Ge2VO6 (P42/mnm) | r2SCAN+U | net magnetization: 0.00 μB per atom